- reaction Rh(hfac)(CO)2(g) + 2 NH3(g) → Rh(s) + CF3CHO(g) + 2 HCN(g) + 3 CO(g) + 1/2 H2(g) + 3 HF(g), hfac: hexafluoroacetylacetonate: rev-vdW-DF2 (remark: this method missed its lab check, putting depositions too far uphill) electronic reaction energy ΔE_r 5.38 eV, ΔG_rxn (200 °C, each gas at 1 bar) -0.09 eV, ΔG_rxn (300 °C, each gas at 1 bar) -1.09 eV, ΔG_rxn (400 °C, each gas at 1 bar) -2.10 eV
- the reaction Rh(CH2CHCH2)3(g) + 3 AlH(CH3)2(g) → RhAl(s) + 2 Al(CH3)3(g) + 3 CH3CHCH2(g): rev-vdW-DF2 (remark: this method missed its lab check, putting depositions too far uphill) electronic reaction energy ΔE_r -5.44 eV, ΔG_rxn (200 °C, each gas at 1 bar) -5.96 eV, ΔG_rxn (300 °C, each gas at 1 bar) -6.13 eV, ΔG_rxn (400 °C, each gas at 1 bar) -6.29 eV
- reaction Mo(CO)₆(g) + 2 SiH₄(g) → MoSi₂(s) + 6 CO(g) + 4 H₂(g), per Mo(CO)₆ consumed: rev-vdW-DF2 (remark: this method missed its lab check, putting depositions too far uphill) electronic reaction energy ΔE_r 3.27 eV, ΔG_rxn (200 °C, each gas at 1 bar) -1.48 eV, ΔG_rxn (300 °C, each gas at 1 bar) -2.38 eV, ΔG_rxn (400 °C, each gas at 1 bar) -3.27 eV
- overall reaction MoCl₅(g) + (5/4) N₂H₄(g) = Mo(s) + (5/4) N₂(g) + 5 HCl(g): r2SCAN+rVV10//rev-vdW-DF2 (remark: this method missed its lab check, putting depositions too far uphill) electronic reaction energy ΔE_r 0.70 eV, ΔG_rxn (200 °C, each gas at 1 bar) -2.39 eV, ΔG_rxn (300 °C, each gas at 1 bar) -2.92 eV, ΔG_rxn (400 °C, each gas at 1 bar) -3.44 eV